First-principles data

Q: What does PBEsol+U give for LuRu<sub>2</sub>B<sub>2</sub> [I4/mmm]?
A: The density of states within about 0.2 eV of the Fermi energy is 0.622 states/eV per atom.

Task: estimate the vdW-DF result for RhCu [P4mm].
Answer: density of states within about 0.2 eV of the Fermi energy 1.320 states/eV per atom

Task: estimate the optB88-vdW result for Li<sub>3</sub>AgTe [P6<sub>3</sub>/m].
Answer: density of states within about 0.2 eV of the Fermi energy 0.276 states/eV per atom

Q: What does MS2 give for MgZrAuZn [F-43m]?
A: The density of states within about 0.2 eV of the Fermi energy is 0.400 states/eV per atom and the mean carrier speed at the Fermi energy is 5.816 10⁵ m/s.